First-principles data

| Compound | Symmetry | Functional | Remark | ΔH_mix relative to Li₄In₂GaAs (R3̄m) and Li₄In₂AlAs (R3̄m) [meV per atom] |
|---|---|---|---|---|
| Li₈In₄AlGaAs₂ | #12 | MACE-MPA-0 (machine-learned potential) | doubtful: the cell and its end members may not have kept one structure | 5.837 |